clean TiN(100), reaction AlHMe2 → C2H6Al* + H* (by C-H scission, on the surface's metal atoms; AlHMe2 = hydridodimethylaluminium), 1.16 nm² cell, gas at 10 Pa
functional: transition-state theory on r2SCAN+rVV10
remark: this method missed its lab check on sticking probabilities
Arrhenius activation energy of the reaction from the adsorbed state (250 °C): 1.70 eV
log10 of the prefactor of the reaction from the adsorbed state in s⁻¹ (250 °C): 12.5
log10 of the rate constant of the reaction from the adsorbed state in s⁻¹ (250 °C): -4.0
log10 of the reverse rate constant in s⁻¹ (250 °C): 5.7
log10 of the reaction probability per collision (250 °C): -0.1

α-Al2O3 (space group R-3c), vacancy of O, in its lowest form at each charge
functional: DFT (r2SCAN)
remark: not checked against measurements
transition level above valence band (+2/+1): 2.62 eV
pressure coefficient of the transition level's height above the valence band (+2/+1): -20 meV/GPa
pressure coefficient of the transition level's depth below the conduction band (+2/+1): 70 meV/GPa

hcp Ru (space group P63/mmc), Re on Ru's site next to a vacancy of Ru, in the lowest form on its migration path
functional: DFT (r2SCAN)
remark: a rival form or path lies close; the same calculation in PBEsol missed its lab check
lowest principal value of the elastic dipole (positive if it expands the crystal): -6.6 eV
middle principal value of the elastic dipole (positive if it expands the crystal): -6.3 eV
highest principal value of the elastic dipole (positive if it expands the crystal): -5.8 eV

clean (110) surface of molybdenum, Cl atom (in Cl3W; bonded to W, and to 3 Mo of the surface) of the adsorbed product of the step WCl4* → WCl3* + Cl* (earlier: WCl5 dissociates at its bond to Cl), coverage 0.89 per nm²
functional: r2SCAN ΔSCF on r2SCAN+rVV10 geometries
remark: its lab check passed, but had no case like this; the product may have lower forms
core-level Cl 2p3/2 binding energy (from the Fermi level, calibrated to one measured line): 199.72 eV

zincblende SiC, point defect Sc_Si, charge -1
functional: DFT (r2SCAN)
displacement of Sc from the lattice site: 0.01 Å

cyclohexene adsorbed on bare Cu(111), coverage 1.14 per nm², intact
functional: r2SCAN+rVV10
deformation energy of the surface: 0.08 eV
deformation energy of the adsorbate: 0.07 eV
interaction energy of the deformed adsorbate and surface: -0.95 eV
nonlocal dispersion term of the adsorption energy: -0.50 eV

α-cristobalite SiO2(101) with 4.9 single Si-OH groups per nm², reaction O-SiMe2(NMe2)* + N2O → O-SiMe(NMe2)(OMe)* + N2 (oxidant's insertion; following O-H* + SiMe2(NMe2)2 → O-SiMe2(NMe2)* + HNMe2; the grafted Si is bonded to one O of the surface), 1.63 nm² cell
functional: transition-state theory on rev-vdW-DF2//r2SCAN+rVV10
remark: not checked against measurements
log10 of the rate constant of crossing the barrier in s⁻¹ (from the adsorbed state, 300 °C): -9.3
log10 of the rate constant of crossing the barrier in s⁻¹ (from the adsorbed state, 400 °C): -6.1

reaction CrO2(NH2)2(g) + e⁻ → CrO(NH2)2⁺(g) + O(g) + 2e⁻
functional: r2SCAN-D4//ωB97X-D3(BJ)
remark: not checked against measurements; the double hybrid and the other functionals disagree; a structure keeps a stray imaginary mode
thermochemical threshold energy at 0 K: 13.12 eV

Cl at the Cu(111)/α-quartz SiO2(0001) coincidence interface with O-terminated SiO2, most stable interstitial site, one solute atom per 0.66 nm², matched at 4:1 surface cells, rotated by 0°, SiO2 strained by 2.8% and 2.8%
functional: DFT (r2SCAN)
remark: not checked against measurements; an idealized interface, with no sites tried inside the SiO2
segregation energy from a substitutional site in bulk Cu (negative if bound): -1.99 eV

AlN, point defect Ge_N, net spin 1 μB at charge 0 and 0 μB at charge -1
functional: DFT (r2SCAN)
remark: from an extrapolated curve; such barriers missed their lab check, and real ones can be far lower
classical capture barrier from the configuration-coordinate curves (hole capture at charge -1): 1.31 eV

Se-site vacancy in a freestanding trigonal-prismatic (2H) MoSe2 monolayer
functional: r2SCAN+rVV10
remark: such values missed their lab check
transition level above valence band (0/-1): 1.32 eV
transition level below conduction band (0/-1): 0.25 eV
transition level relative to the vacuum level (0/-1): -4.26 eV

InGaZnO4 in the amorphous phase, Zn atom (bonded to 4 O at 1.96 to 2.07 Å), defect-free, quenched sample 6
functional: HSE06 on r2SCAN geometries
remark: such values missed their lab check; a learned potential made the glass
quadrupole coupling C_Q of ⁶⁷Zn: -15.5 MHz

SiH2Cl2* → SiH2Cl* + Cl* on Rh(111)
functional: harmonic transition-state theory on rev-vdW-DF2
remark: this method missed its lab check on barriers; it probably has a faster way to split; only an estimate, as no saddle converged; a reactant or product has no intact minimum
log10 of the backward rate constant in s⁻¹ (300 °C, per site at unit coverages): -0.9

gaseous SF3Br, name: bromotrifluorosulfur
functional: ωB97X-D3(BJ)
zero-point energy: 0.265 eV
lowest harmonic wavenumber: 169 cm-1
highest harmonic wavenumber: 859 cm-1

amorphous In-Ga-Zn-O (In:Ga:Zn = 5:1:6), O atom (bonded to 4 In; 3.44 Å from the defect) at an O vacancy holding one H (charge -1; as H on metal; the missing O was bonded to 3 In; nearest metals In at 1.9 Å, In at 2.2 Å, In at 2.4 Å, In at 2.5 Å and Ga at 3.6 Å)
functional: HSE06 on r2SCAN geometries
remark: such values missed their lab check; a learned potential made the glass; it may ionize in a larger cell; metals trap two of the electrons, and in HSE06 such forms are almost never as stable as charge +1; includes a lasting rearrangement of the glass
quadrupole coupling C_Q of ¹⁷O: 2.43 MHz

amorphous In-Ga-Zn-O (In:Ga:Zn = 1:1:4), O atom (bonded to 2 Ga and 2 Zn; to 2 Ga and 1 Zn without the defect; 3.07 Å from the defect) at an O vacancy holding one H (charge -1; as H on metal; the missing O was bonded to 1 In and 3 Zn; nearest metals Ga at 1.5 Å, In at 1.8 Å, Zn at 2.5 Å, Zn at 2.6 Å and Zn at 3.3 Å)
functional: DFT (r2SCAN)
remark: not checked against measurements; a learned potential made the glass; metals trap two of the electrons, and in HSE06 such forms are almost never as stable as charge +1; without the cell's charged background, about 0.2 eV higher per unit of positive charge; with the core hole its sign may differ
initial-state O 1s binding-energy shift (relative to its element's mean in the defect-free film): 0.14 eV
initial-state O 1s binding-energy shift (relative to the same atom without the defect): -0.05 eV

the reaction Mo(N(CH3)2)2(NH)* + H* → Mo(N(CH3)2)(NH)* + HN(CH3)2* on Mo/N-terminated β-Mo2N(001)
functional: rev-vdW-DF2
remark: this method puts whole depositions too far uphill
reaction energy (each species adsorbed separately): 0.08 eV

O substituting for one Si atom at a depth of 4.2 Å in Si-terminated TaSi2(10-12), O relaxes off the site
functional: rev-vdW-DF2
remark: this method missed its lab check on pure metals
substitution energy (O taken from gaseous H2O minus H2, Si returned to solid Si): 2.59 eV

aminated (001)-oriented monoclinic HfO2 with surface densities of 3.8 nm⁻² for bridging NH2 and 3.8 nm⁻² for bridging OH, surface Hf atom (bonded to 5 O and N, and to O of the adsorbate; 1.2 Å below the adsorbate-free surface's top heavy atom; one of 2 alike) beside reacted acetylacetone (enol) (split into C5H7O2 (on Hf) and H (on N)), coverage 0.95 per nm²
functional: HSE06 ΔSCF on r2SCAN+rVV10 geometries
remark: its lab check passed, but had no case like this; the surface is metastable, as it has a lower form; other products may be lower; less sure for a transition metal in a compound
core-level Hf 4f7/2 binding-energy shift (relative to the substrate's own line): -0.09 eV

single nickel adatom on the hydrogen-terminated (111) surface of silicon (one hydrogen atom per top-layer atom)
functional: HSE06+D3(BJ)//r2SCAN+rVV10
remark: the same calculation in r2SCAN+rVV10 missed its lab check on metal adatoms; the adatom is metastable, as it's lower once it enters or rearranges the surface; it lies within the top layers, so is no ordinary adatom
adsorption energy from the free atom (negative if bound): -3.102 eV

Ge vacancy near the heterointerface of Si0.75Ge0.25 coherently grown on Si(001), 3.4 Å into the Si0.75Ge0.25 from interface 1, at a site bonded to 2 Ge + 2 Si
functional: DFT (r2SCAN)
remark: one site in one model; shallow levels aren't counted; includes a wider rearrangement of the stack
stable charge with the Fermi level at the VBM of Si0.75Ge0.25: 0.00 e
stable charge with the Fermi level at the CBM of Si0.75Ge0.25: -2 e

wurtzite ZnO (space group P63mc), N on O's site next to a vacancy of Zn, charge -2, spin 1/2, about Cs symmetry, nucleus: O with 3 Zn at 1.88 to 1.89 Å, 3.6 Å from the atom with the most spin, mean of 2 alike
functional: hybrid DFT (HSE06)
isotropic ¹⁷O hyperfine coupling a: -1.44 MHz
axial ¹⁷O hyperfine coupling b (A∥ = a + 2b): -0.80 MHz
quadrupole coupling eQVzz/h of ¹⁷O: 4.34 MHz
field-gradient asymmetry η: 0.00
net spin on the atom (in its Voronoi cell): 0.004 electrons
net p spin on the atom (in its PAW sphere): 0.003 electrons

bare Si(100), with buckled dimers (p(2×2)) versus dried amorphous SiO2, with strained, exposed Si and 1.4 free OH per nm², initial uptake of BCl3 with no inhibitor, precursor at 10 Pa
functional: transition-state theory on optB88-vdW//r2SCAN+rVV10 (no better than guessing on published processes)
remark: r2SCAN+rVV10 missed its lab check on sticking probabilities; first steps on ideal surfaces, not a film's selectivity; one patch of a glass that a learned potential made; the limits are for a further step that takes 1 s or no time; the slab has a lower form; this approach missed its lab check on selectivity; uptake on bare Si may be too high
lower limit of log10 of the uptake rate on bare Si over that on dried SiO2 (400 °C): 1.4
lower limit of log10 of the uptake rate on bare Si over that on dried SiO2 (500 °C): 0.0
lower limit of log10 of the uptake rate on bare Si over that on dried SiO2 (600 °C): -1.4
upper limit of log10 of the uptake rate on bare Si over that on dried SiO2 (400 °C): 3.6
upper limit of log10 of the uptake rate on bare Si over that on dried SiO2 (500 °C): 5.4
upper limit of log10 of the uptake rate on bare Si over that on dried SiO2 (600 °C): 6.6

polar orthorhombic HfO2 (space group 29) with cation-site Y at 6.25% and compensating O vacancies on 1.56% of the O sublattice, stress-free, one quasi-random Hf30Y2O63 cell
functional: DFT (PBEsol)
remark: not checked against measurements
Hill bulk modulus: 213 GPa
Hill shear modulus: 104 GPa